First-principles data

Crystal	Space group	Case	Method	Remark	Result	experiment
Be2Si	Fm-3m	-	RPBE+D3	-	density of states within about 0.2 eV of the Fermi level 0.138 states/eV per atom	-
hexagonal YAlO3	P6_3/mmc	-	PBE	-	lattice constant a 3.474 Å; lattice constant c 11.46 Å; density 4.545 g/cm³; mean distance to the nearest neighbour 1.945 Å	a = 3.678, c = 10.52 Å (hexagonal); YAlO3 (perovskite, Pnma): density = 5.37 g/cm³ (single crystal)
rhombohedral LaAlO3	-	-	LAK	doubtful: it includes the strain energy of another functional's geometry	formation energy -3.66 eV per atom	formation enthalpy = -3588 kJ/mol for La2Al2O6 (298 K)
Na4SnS4	P-42_1c	-2% uniaxial strain along [110]	PBE	-	mean electron effective mass 0.32 electron masses	-
YBiSbO4Br	I4/mmm	+1.5% biaxial strain in the (001) plane	PBEsol	-	lowest optical phonon at the zone centre (negative if imaginary) 59.17 cm⁻¹	-
Pd3Ni4Ge4Si	I4mm	+2% biaxial strain in the (001) plane	r2SCAN	-	lattice constant a 5.378 Å; lattice constant c 11.66 Å; density 8.595 g/cm³; mean distance to the nearest neighbour 2.412 Å; shortest distance from Pd to its first shell of neighbours 2.389 Å; longest distance from Pd to its first shell of neighbours 2.747 Å	-
Pb2CoZnSe4	P4/mmm	-	PBEsol	doubtful	net magnetic moment 0.19 μB per atom	-
MgCdZn2O4	P3m1	-	SevenNet-0+D3(BJ) (machine-learned potential)	-	shear modulus (Hill average) 29.26 GPa; Young's modulus (Hill average) 81.14 GPa; elastic constant C11 158.7 GPa; elastic constant C12 96.79 GPa; elastic constant C13 93.80 GPa; elastic constant C33 191.1 GPa	-
In2GaAlAs4	Pm	+2% biaxial strain in the (001) plane, other dimensions held	SevenNet-0 (machine-learned potential)	-	energy relative to the unstrained cell 7.586 meV/atom; mean in-plane stress, positive in tension 2.187 GPa	-
YInP2	P4/mmm	-	r2SCAN	-	volume 22.3 Å³ per atom	-
ordered ZnS0.5Se0.5	Cm	+1% biaxial strain in the (100) plane	PBEsol	-	mean electron effective mass 0.13 electron masses	-
ε-InSe	P-6m2	+3% biaxial strain in the (0001) plane	LDA	-	volume 29.1 Å³ per atom	-
TiSi3O8	Cmmm	-	PBEsol	-	volume 8.5 Å³ per atom	-
In5GaSb6	C2/m	+1.2% shear strain between [010] and [001]	PBE	-	energy relative to the unstrained cell 0.138 meV/atom; shear stress 0.111 GPa	-
MgSi3	P-6m2	-	PBE	-	volume 16.5 Å³ per atom	-
WReSe4	-	freestanding sheet	PBEsol	-	density of states within about 0.2 eV of the Fermi level 0.242 states/eV per atom	-
Pt3Co2Ni	Cmmm	-	revPBE	-	net magnetic moment 0.93 μB per atom	-
ordered CdS0.75Se0.25	Pm	-	Stillinger-Weber (force field)	-	volume 25.5 Å³ per atom	-
Zn2GaAl3O8	Cm	-	MACE-MPA-0+D3(BJ) (machine-learned potential)	-	lowest optical phonon at the zone centre (negative if imaginary) 108.0 cm⁻¹	-
NiCuAl3	P-3m1	-	revPBE	-	computed band gap 0.00 eV	-
chalcopyrite BeSnAs2	-	+1% uniaxial strain along [110], other dimensions held	PBEsol	without LO-TO splitting	highest zone-center phonon frequency 523 cm⁻¹	-
3C-GeC	-	+2% biaxial strain in the (001) plane	LDA	-	mean electron effective mass 0.34 electron masses	-
Cu2InAlO4	P-3m1	-1.6% biaxial strain in the (0001) plane	PBE	-	mean electron effective mass 0.53 electron masses	-
ZrPd4AuZn2	R-3m	at 10 GPa	r2SCAN	-	density of states within about 0.2 eV of the Fermi level 0.509 states/eV per atom	-
alpha-GeSe	Pnma	-4.5% uniaxial strain along [001], other dimensions held	rev-vdW-DF2	doubtful: the gap is so narrow that the bands may be inverted	mean electron effective mass 0.20 electron masses	-
In3Ga2Al3P8	Cm	-	PBE0@PBE	-	computed band gap 2.73 eV	-
ZrTiO4	Pmn21	-	LDA	doubtful	hole mass (harmonic mean over directions) 4.359 m_e	-
zinc-blende AlSb	-	-3% biaxial strain in the (001) plane	LDA	-	mean electron effective mass 0.30 electron masses	unstrained AlSb (zincblende, F-43m): electron mass = 0.39 m_e
wurtzite AlAs	P63mc	-	PBEsol	-	elastic Debye temperature 374.0 K	AlAs (sphalerite, F-43m): Debye temperature = 417 K
YSc2N3	I4/mmm	-0.75% biaxial strain in the (110) plane	PBEsol	-	strain normal to the (110) plane 0.373 %	-
PbSnSe2	R-3m	-	MS2	-	volume 27.6 Å³ per atom	-
TiVC2	P4/mmm	-	PBE	-	density of states within about 0.2 eV of the Fermi level 0.432 states/eV per atom; mean Fermi velocity 4.252 10⁵ m/s	-